Calculated properties

Compound & Symmetry & System & Theory & DOS near EF (about ±0.2 eV) [states/eV per atom] & Degree of spin polarisation around EF [%] & Largest on-site spin moment [Bohr magnetons] \\
\hline
intermetallic Co4AgCu3 & I4/mmm, tetragonal & +0.8% uniaxial strain along [001] & optB86b-vdW & 1.055 & -71.72 & 1.704 \\